B2SbAs in P-4m2 by r2SCAN => mean electron effective mass 0.32 electron masses
Pb2Cd2SSe3 in P3m1 by GLLB-SC => mean electron effective mass 0.42 electron masses
GaAlN₂ in C2/m, No. 12 by WC => mean electron effective mass 0.32 electron masses
RbSeO₄F in P1̄, No. 2 by r2SCAN => mean electron effective mass 2.83 electron masses
MgZn₃Se₂Te₂ in Cmm2, No. 35 by PBEsol+U => mean electron effective mass 0.12 electron masses
BeCdHgSe3 in P3m1 by PBEsol (remark: doubtful: the gap is so narrow that the bands may be inverted) => mean electron effective mass 0.04 electron masses
monoclinic ZrO2 in P21/c, +2.25% shear strain between [100] and [010] by PBEsol => mean electron effective mass 1.42 electron masses
PbZrO₃ in Amm2, No. 38 by r²SCAN+SOC => mean electron effective mass 0.39 electron masses